| Compound | Case | Theory | Remark | Adsorption energy for molecular (undissociated) adsorption, negative if favourable [eV] |
|---|---|---|---|---|
| a-SiO2 slab with 4.1 surface OH per nm² | SiH2I2 adsorbed, 1.45 nm² supercell | r2SCAN+rVV10 | not checked against measurements; one patch of a glass that a learned potential made; the slab has a lower form | -0.70 |